Sc2Ti3O9 (Cmc21) by DFT (r2SCAN) → shear modulus G 71 GPa, elastic modulus 188 GPa
rhombohedral tristrontium aluminate (No. 161) by hybrid DFT (HSE06) → computed minimum direct band gap 5.18 eV, density 4.07 g cm⁻³, formation energy with respect to competing phases 14 meV/atom [measured: Sr3Al2O6 (Pa-3): band gap 6.3 eV]
Zr4TeS11 (Pm) by r2SCAN+rVV10 → density 4.00 g cm⁻³, formation energy with respect to competing phases 81 meV/atom, atomization energy per atom 5.10 eV per atom
monoclinic In2SnTa2O6 (indium tin tantalum oxide) (No. 12) by r2SCAN+rVV10 → bulk elastic modulus 90 GPa